CrFeP [Pnma] was studied in DFT-r2SCAN, where its magnetization M equals 0.0 μB per atom.
the nickel palladium fluoride NiPdF6 [R-3] was studied in r²SCAN+U, where its magnetization M equals 0.2 μB per atom. When NiPdF6 (R-3) is measured, the saturation moment per atom is 0.177 μB (LiSbF6 type, 4.2 K, magnetization vs 1/H).
Within r²SCAN+rVV10, TlUBr6 [Cc] is found to have a magnetization M of 0.0 μB per atom.
Within r²SCAN+rVV10, the silver palladium bromide AgPdBr4 [C2/c] is found to have a magnetization M of 0.0 μB per atom.
Within DFT-r2SCAN, the gadolinium molybdenum oxide Gd6MoO12 [R-3] is found to have a magnetization M of 0.0 μB per atom.
GdBiCuO4 [I4mm] was studied in r²SCAN+rVV10, where its magnetization M equals 0.0 μB per atom.
Within DFT-r2SCAN, the titanium chromium arsenide TiCrAs [P-62m] is found to have a magnetization M of 0.7 μB per atom.
the cesium mercury fluoride CsHg2F7 [Cmmm] was studied in r²SCAN+rVV10, where its magnetization M equals 0.0 μB per atom.
Within DFT-r2SCAN, CaCu3Sn4O12 [Im-3] is found to have a magnetization M of 0.1 μB per atom.
Within r²SCAN+U, the manganese niobium oxide MnNb3O6 [C2/m] is found to have a magnetization M of 0.0 μB per atom.
the silver lead iridium bromide Ag2PbIrBr8 [P2/m] was studied in r²SCAN+rVV10, where its magnetization M equals 0.0 μB per atom.
the yttrium scandium carbide YScC [P21/m] was studied in r²SCAN+rVV10, where its magnetization M equals 0.1 μB per atom.
the tantalum molybdenum oxide TaMo2O8 [Cm] was studied in r²SCAN+U, where its magnetization M equals 0.0 μB per atom.
the barium yttrium iron oxide Ba4Y2Fe2O11 [Pmc21] was studied in r²SCAN+U, where its magnetization M equals 0.0 μB per atom.
the barium iron oxide Ba3FeO5 [Pnma] was studied in DFT-r2SCAN, where its magnetization M equals 0.0 μB per atom.
BaMo2O3(PO4)(P2O7) [Cc] was studied in r²SCAN+U, where its magnetization M equals 0.1 μB per atom.